At the PBE level, Hf1 O6 Pb2 Zr1 [P4mm, no. 99] shows an electron effective mass of 0.33 m_0.

At the WC level, Li8 O6 Ti1 [R-3, no. 148] (P = 9 GPa) (remark: doubtful) shows an electron effective mass of 3.53 m_0.

At the r2SCAN level, magnesium metasilicate (MgSiO3) [R32, no. 155] shows an electron effective mass of 0.39 m_0.

At the r2SCAN level, Pb2HfTiO6 [P4/mmm] (remark: doubtful) shows an electron effective mass of 0.81 m_0.

According to PBEsol, O10 Sr4 Ti3 [I4/mmm, no. 139] ([100] axis strained by +1.6%, remaining dimensions unchanged) has an electron effective mass of 0.61 m_0.

At the GLLB-SC level, SnSi3O8 [Cmmm] shows an electron effective mass of 0.41 m_0.

According to WC, Sr2HfPbO6 [Fm-3m] has an electron effective mass of 0.31 m_0.

According to PBEsol, La2 Na2 O10 Si3 [I4/mmm, no. 139] has an electron effective mass of 0.43 m_0.

According to LDA, Sc4YInN6 [C2/m] (remark: doubtful) has an electron effective mass of 0.31 m_0.

At the PBEsol+U level, Br1 Cu1 O2 Pb2 [R-3m, no. 166] shows an electron effective mass of 0.56 m_0.

At the r2SCAN level, strontium hafnium oxide (SrHfO3) [P6_3/mmc, no. 194] shows an electron effective mass of 0.59 m_0.

According to MS2, As1 F6 K1 Rb2 [Fm-3m, no. 225] (remark: doubtful) has an electron effective mass of 1.29 m_0.

According to GLLB-SC, w-BN [P63mc] (-0.8% biaxial strain in the (11-20) plane) has an electron effective mass of 0.42 m_0.

At the LDA level, Pt1 S4 Zr1 [P2/m, no. 10] shows an electron effective mass of 0.40 m_0.

According to AM05, HfZrO4 [R-3m] (at 6 GPa) has an electron effective mass of 0.80 m_0.

According to PBE, Ag1 Al1 O8 Pt3 [R3m, no. 160] ((0001)-plane biaxial strain: +2%) (remark: doubtful) has an electron effective mass of 1.26 m_0.

At the PBE level, ordered Sn0.5Si0.5O2 [P-42_1m, no. 113] ((001)-plane biaxial strain: +1.5%) shows an electron effective mass of 0.26 m_0.

According to GLLB-SC, scandium orthoaluminate (ScAlO3) [R32, no. 155] (remark: doubtful) has an electron effective mass of 1.06 m_0.

At the PBE level, GeO2 [C2/c] (+0.8% biaxial strain in the (001) plane) shows an electron effective mass of 0.48 m_0.

At the PBE level, Al1 In2 N3 [Cmc2_1, no. 36] ((100)-plane biaxial strain: -1.6%) shows an electron effective mass of 0.13 m_0.

According to r2SCAN+rVV10, B1 Ga1 N2 [P-62m, no. 189] (P = 2 GPa) has an electron effective mass of 0.36 m_0.

At the GLLB-SC level, Bi1 Ge2 Sb3 Se8 [Cm, no. 8] shows an electron effective mass of 0.37 m_0.

At the GFN1-xTB (tight binding) level, Ge1 N4 Si2 [Pm, no. 6] (remark: doubtful) shows an electron effective mass of 1.32 m_0.

At the PBEsol level, sodium tetrafluoroaurate(III) (NaAuF4) [I4/mcm, no. 140] (remark: doubtful) shows an electron effective mass of 2.32 m_0.